bare cobalt(0001), tricarbonyl(trimethylenemethane)ruthenium adsorbed on a full inhibitor layer of acetic acid (bound by AcOH → C2H3O2* + ½ H2; 6.8 per nm²), less one molecule per cell,, supercell area of 1.47 nm² | transition-state theory on rev-vdW-DF2//r²SCAN+rVV10 (remark: not checked against measurements; with estimated vibrations) | 150 °C rate constant for desorption as the intact molecule, as log10(k/s⁻¹): 11.7 | 250 °C rate constant for desorption as the intact molecule, as log10(k/s⁻¹): 12.8
amorphous In-Ga-Zn-O (In:Ga:Zn = 1:1:4), Ga atom (bonded to 4 O; 3.69 Å from the defect) at an O vacancy holding one H (charge -1; as H on metal; the missing O was bonded to 1 In, 1 Ga and 1 Zn; nearest metals Ga at 2.0 Å, In at 2.1 Å, Zn at 2.4 Å, In at 3.2 Å and Zn at 3.5 Å) | r2SCAN meta-GGA (remark: such values missed their lab check; a learned potential made the glass; it may ionize in a larger cell; metals trap two of the electrons, and in HSE06 such forms are almost never as stable as charge +1) | ⁷¹Ga quadrupolar coupling constant C_Q: 11.1 MHz | η_Q: 0.63
bare Mo(110), reaction [C5H7O2]* + Mo(MeCp)(CO)2(NO) → [C5H7O2]Mo(MeCp)(CO)(NO)* + CO (Mo(MeCp)(CO)2(NO) = dicarbonyl(methylcyclopentadienyl)(nitrosyl)molybdenum) at a full inhibitor layer of acetylacetone (enol) (bound by Hacac → C5H7O2* + ½ H2; 3.3 per nm²), 1.54 nm² cell | r²SCAN+rVV10 (remark: an unconfirmed saddle) | Bader charge on the reacting O atom in the transition state: -1.22 e | Bader charge on the reacting Mo atom in the transition state: 1.60 e | Bader charge on the reacting C atom in the transition state: 1.00 e
MeCHO adsorbed on dried amorphous SiO2, with strained, exposed Si and 1.4 free OH per nm², adsorbed without dissociation, 0.69/nm² | r²SCAN+rVV10 (remark: one small patch, and a learned potential made the glass; the surface is metastable, as it has a lower form; at best metastable, as a reacted form is lower in r2SCAN+rVV10) | E_def,surf: 0.89 eV | molecular deformation energy on adsorption: 0.11 eV | adsorbate-surface interaction energy relative to the deformed fragments: -2.25 eV | change in nonlocal dispersion energy on adsorption: -0.22 eV
amorphous Ga2O3 containing an F_i defect, site of a threefold-coordinated fluoride anion at charge -1, F–Ga distances of 2.03, 2.06 and 2.29 Å, Fermi energy at the conduction band edge, with respect to ½F2 | HISS (remark: a learned potential made the glass; not checked against measurements; one site in one model) | formation energy in charge state -1: -4.32 eV
amorphous ternary oxide containing gallium and zinc in a mole ratio of 5 to 1, O atom (neighbours Ga at 1.84 Å (which has 5 O), Ga at 1.85 Å (3 O), Zn at 2.04 Å (5 O); 3.24 Å from the defect) at an O vacancy (charge +1; the missing O was bonded to 3 Ga; nearest metals Ga at 1.6 Å, Ga at 2.7 Å, Ga at 2.8 Å, Ga at 3.1 Å and Ga at 3.4 Å) | HSE06 on r²SCAN geometries (remark: a learned potential made the glass; this form is never the stable one in HSE06) | local s spin magnetization inside the PAW sphere: 0.007 electrons | α minus β p-electron population in the atom's PAW sphere: 0.060 electrons
Si2N2O (amorphous), reaction Si-O + H2O → Si-OH + H-O of one molecule with one Si-O bond, one typical bond, r = 1.61 Å, θ(Si–O–Si) = 122°, nearest neighbors of attacked Si: 3 O and 1 N, of leaving O: 2 Si | PBE0-D3(BJ) on r²SCAN+rVV10 geometries (remark: a learned potential made the glass; the attacked bond doesn't fully break) | theoretical electronic gap of the cell at k = 0 in the transition state (TS): 5.94 eV | theoretical Γ-point band gap of the product supercell: 5.99 eV
In_Al defect near the interface between amorphous Al2O3 and the amorphous InGaZnO4 beneath it, site in the amorphous InGaZnO4 film, 0.2 Å off interface 1, CN = 5 (O) | r2SCAN meta-GGA (remark: one site in one model; shallow levels aren't counted) | thermodynamically stable charge state with E_F at the valence band maximum of amorphous InGaZnO4: 2 e | equilibrium defect charge in the n-type limit, E_F = E_C of amorphous InGaZnO4: 0.00 e
product complex of the gas-phase silylation Ir(MeCp)(cod) + SiH4 → Ir(SiH3)(cod) + MeCpH, singlet; MeCpH: 1-methylcyclopentadiene, cod: 1,5-cyclooctadiene | ωB97X-D3(BJ) | entropy relative to the separated reactants at 298 K and 1 bar: -167.3 J/(mol K) | Σq_Hirshfeld (atoms of reactant 1): 0.12 e
gaseous Ti(NMe2), name: (dimethylamido)titanium | CCSD(T)//ωB97X-D3(BJ) (remark: not checked against measurements; a ground state's spin is unsure) | vertical ionisation energy (VIE): 6.10 eV | AIE: 5.91 eV | vertical electron affinity: 0.80 eV | EA (adiabatic): 0.87 eV
bare monoclinic ZrO2(-111), etch step *Zr + *OH + HBr(g) → *Zr-Br + H2O(g) (HBr turning OH into H2O; once the site has reacted with 1 HBr), 1.33 nm² cell | transition-state theory on rev-vdW-DF2//r²SCAN+rVV10 (remark: not checked against measurements) | lg(r/s⁻¹) per free surface site at 600 °C, starting from the gas at a pressure of 1 Torr: 4.2 | log10 of the rate constant (s⁻¹) from the adsorbed state at 25 °C: 11.3 | log10 of the rate constant (s⁻¹) from the adsorbed state at 250 °C: 11.6 | log10 of the rate constant (s⁻¹) from the adsorbed state at 600 °C: 11.8
B-substituted wurtzite AlN (16.7% cation-site substitution), (0001) thin film under -1% biaxial strain, one quasirandom Al40B8N48 supercell | r²SCAN+rVV10 (remark: this method missed its lab check) | electronic dielectric constant in the basal plane: 4.31 | ε∞ (E ∥ c): 4.53
SiCl4 on the Ge(100)-(2×1):Cl surface, one Cl on every dimer atom, adsorbed without dissociation, 0.78/nm² | r²SCAN+rVV10 | nearest nonbonded approach of adsorbate Cl to surface Cl: 3.52 angstrom | largest Si-Cl bond length change upon adsorption: 0.003 angstrom
reaction Al(C2H5)2(acac)* → Al(C2H5)2* + acac* on Al-terminated θ-CuAl2(001), acac: acetylacetonate | r²SCAN+rVV10//rev-vdW-DF2 (remark: this method puts whole depositions too far uphill; the surface itself rearranges) | reaction energy with each species adsorbed separately: 0.33 eV
Pd single atom on free-standing 1L 1T-PtSe2 with one V_Pt | rev-vdW-DF2 on r²SCAN+rVV10 geometries (remark: not checked against measurements; may not be converged; a much deeper state that heals the lattice may be missing; the highest hop lies on one face, not in the crossing) | energy barrier for passing through the monolayer from its lowest-energy site: 2.01 eV
gas-phase reaction BH2(iBu) → BH3 + Me2C=CH2 | ωB97M(2)//ωB97M-V (remark: the same calculation in ωB97M-V missed its lab check; the saddle lies below the separated products) | ΔH‡ (298 K), one step: 62.8 kJ/mol
p(2×2)-O/Ir(111) (0.25 ML, fcc hollow), surface Ir atom (bonded to H, O and 9 Ir; 1.2 Å below the adsorbate-free surface's top heavy atom; one of 2 alike) beside reacted SiH4 (split into SiH2 (on Ir and O) and 2 × H (on Ir)), adsorption density 0.98 nm⁻² | r²SCAN ΔSCF on r²SCAN+rVV10 geometries (remark: its lab check passed, but had no case like this; other products may be lower) | Ir 4f7/2 XPS peak position on a Fermi-referenced binding-energy scale calibrated with one measured line: 60.62 eV | E_B(Ir 4f7/2) − E_B(substrate Ir 4f7/2): -0.19 eV | ΔBE_initial(Ir 4f7/2) vs. substrate peak: -0.22 eV | relaxation contribution to the Ir 4f7/2 chemical shift with respect to the substrate peak: 0.03 eV
amorphous ternary oxide containing indium and gallium in a mole ratio of 1 to 2, In atom (neighbours O at 2.08, 2.09, 2.21, 2.27, 2.27 and 2.41 Å; nearest metal Ga at 3.09 Å; 4.67 Å from the defect) at an O vacancy (charge +1; the missing O was bonded to 1 In and 2 Ga; nearest metals In at 2.1 Å, Ga at 2.3 Å, Ga at 2.4 Å, In at 3.1 Å and Ga at 3.5 Å) | HSE06 on r²SCAN geometries (remark: a learned potential made the glass; this form is never the stable one in HSE06) | local s spin magnetization inside the PAW sphere: 0.003 electrons | α minus β p-electron population in the atom's PAW sphere: 0.001 electrons | l = 2 spin population in the atom's PAW augmentation sphere: 0.001 electrons
Rh (Fm-3m), free-standing 0.44 nm thick (111) film, 2 atomic layers, 300 K, current along [1-21] | PBEsol + non-self-consistent spin-orbit coupling on rescaled r²SCAN geometries (remark: not checked against measurements; the relaxation wasn't fully converged) | width-normalized ballistic conductance at ΔE_F = -0.2 eV: 11.5 G₀/nm | width-normalized ballistic conductance at ΔE_F = -0.1 eV: 11.8 G₀/nm | width-normalized ballistic conductance at ΔE_F = +0.1 eV: 11.3 G₀/nm | width-normalized ballistic conductance at ΔE_F = +0.2 eV: 10.9 G₀/nm
HfHCl(ads) → HfCl(ads) + H(ads) on HfN(100) with mixed Hf/N termination | optB88-vdW//rev-vdW-DF2 (remark: this method puts whole depositions too far uphill; the program warned about an electronic state) | reaction energy with each species adsorbed separately: 0.97 eV
intermetallic Al3Nb (I4/mmm), TiAl3-type (D0_22), 0.2 at.% Al-rich | r²SCAN + dilute-defect thermodynamics (remark: this method missed its lab check on diffusion in compounds; uses lower magnetic states in which it wasn't relaxed) | E_a = E_f + E_m for diffusion in the ab plane mediated by Nb antisite-vacancy pairs at 300 °C, effective value: 8.15 eV
gas-phase ion-pair formation e⁻ + MoCl(OMe) → Mo(OMe)⁺ + Cl⁻ + e⁻ | B2GP-PLYP-D3(BJ)//ωB97X-D3(BJ) (remark: not checked against measurements) | thermodynamic energy threshold E_thr at 0 K: 7.89 eV
non-crystalline Al2O3 with 7.2 surface OH groups per square nanometer, reaction [C5H7O2]* + Mo(C6H6)2 → [C5H7O2]Mo(C6H6)* + C6H6 at a full inhibitor layer of acetylacetone (enol) (bound by Hacac + OH* → C5H7O2* + H2O; 3.6 per nm²), 1.11 nm² periodic slab, gas held at 10 Pa | transition-state theory on HSE06-D3(BJ)//r²SCAN+rVV10 (remark: not checked against measurements; a structure isn't fully relaxed; from a constrained structure, not a true saddle; one patch of a glass that a learned potential made; the slab has a lower form; the top may be a constrained point on the way into the layer; the true top may be higher; with estimated vibrations) | log10(net TOF / s⁻¹) at 150 °C, without competing reactions: -17.3 | log10(net TOF / s⁻¹) at 250 °C, without competing reactions: -13.8 | log10(net TOF / s⁻¹) at 350 °C, without competing reactions: -11.5
proton bound to O at the 180° domain wall on (100) in tetragonal BaTiO3, epitaxially strained to SrTiO3 (a and b fixed), charge state q = +1, defect at fractional coordinates (0.5, 0.5, 0) of the non-polar parent cell, one defect per 65 Å² of wall | r²SCAN on r²SCAN+rVV10 geometries (remark: not checked against measurements; uncorrected for its images' field, which can attract the wall) | domain-wall binding energy of the defect (positive = bound): 0.030 eV | magnitude of the energy change of the defect from one domain to the other: 0.000 eV
Al(C2H5)Br* dissociation to Al(C2H5)* + Br* on the (110) face of the γ phase of TiAl, Al-terminated | r²SCAN+rVV10//rev-vdW-DF2 (remark: this method puts whole depositions too far uphill; the slab's lower magnetic state isn't used) | reaction energy with each species adsorbed separately: 0.11 eV
gas-phase reaction Hf(MeCp)2(CH3)2 + HOSiH2OSiH2OH → Hf(OSiH2OSiH2OH)(MeCp)(CH3)2 + MeCpH, path: direct proton transfer from the second OH; second reactant: a molecular model of a pair of neighbouring silanols; surface modeled: silica; MeCpH: 1-methylcyclopentadiene | r²SCAN-D4//ωB97X-D3(BJ) (remark: not checked against measurements; part of the path wasn't followed, so the barrier may be higher) | 298 K enthalpy of the transition structure for elementary step 1 of 2 on the singlet PES relative to infinitely separated reactants: 55.6 kJ/mol
Y3Ge4 (Cmcm), r2SCAN structure, axes a < b < c | HSE06 + Boltzmann transport with a constant relaxation time (remark: the same calculation in r2SCAN missed its lab check on Hall coefficients for a constant mean free path) | normal Hall coefficient at 295 K (low field along a, negative for n-type conduction): 6.95 ×10⁻¹⁰ m³/C | ordinary low-field Hall coefficient R_H for B ∥ b at 295 K (negative for electrons): 11.8 ×10⁻¹⁰ m³/C | low-field ordinary Hall coefficient R_H at 295 K for B ∥ c: 10.1 ×10⁻¹⁰ m³/C | ordinary Hall effect (OHE) coefficient averaged over orientations at 295 K (weak field, negative for electrons): 9.61 ×10⁻¹⁰ m³/C
titanium carbide TiC (Fm-3m), Mn substituting for C, chemical-potential range limited by precipitation of the pure elements or by vacancies forming spontaneously, without other compounds as competing phases | optB86b-vdW on r²SCAN geometries (remark: not checked against measurements) | solution energy of Mn under Ti-rich conditions, relative to bulk Mn: 4.34 eV | solution energy of Mn under C-rich conditions, relative to bulk Mn: 5.20 eV
hydroxylated anatase TiO2(001), with 4.7 terminal OH per nm², surface Ti atom (bonded to 5 O, and to O of the adsorbate; 1.5 Å below the adsorbate-free surface's top heavy atom) beside the adsorbed product of the step O-H* + MoO2Cl2 → O-MoO2Cl* + HCl, coverage 0.78 per nm² | r²SCAN ΔSCF on r²SCAN+rVV10 geometries (remark: its lab check passed, but had no case like this; the real surface's full reconstruction is left out; the product may have lower forms; less sure for a transition metal in a compound) | E_B(Ti 2p3/2) − E_B(substrate Ti 2p3/2): -0.14 eV | ΔBE_initial(Ti 2p3/2) vs. substrate peak: -0.25 eV | relaxation contribution to the Ti 2p3/2 chemical shift with respect to the substrate peak: 0.11 eV
o-Hf0.5Zr0.5O2(100)/a-SiO2 heterostructure, Zr atom (bonded to 7 O at 2.09 to 2.64 Å and 1 H at 2.15 Å; bonded to the added H; 3.6 Å into the orthorhombic Hf0.5Zr0.5O2 from the interface) at interstitial H (charge -1; 4.1 Å into the orthorhombic Hf0.5Zr0.5O2 from the interface) in a stack | HSE06 hybrid DFT (remark: one small model of the interface; the alloy is an ordered stand-in) | ground-state IAO charge of Zr: 1.60 e
monoclinic HfO2, Ir substituting for Hf | DD-RSH-CAM (remark: spin-orbit coupling matters here, and is left out; less sure for a partly filled d or f shell) | charge-state transition level (-1/-3) referenced to the VBM: 5.15 eV | charge-state transition level (-1/-3) under the CBM: 1.63 eV
free-standing rock-salt (Fm-3m) AlN(100) slab with 12 cation layers, clean slab | r²SCAN on r²SCAN+rVV10 geometries (remark: not checked against measurements) | specific surface energy (mean of both faces): 1.54 J/m^2 | relative energy (bulk P63mc wurtzite taken as zero): 460.9 meV per cation | energy of the crystal that it was cut from relative to the bulk wurtzite (P63mc) phase: 331.0 meV per cation | absolute difference in E_vac between the top and bottom surfaces: 0.00 eV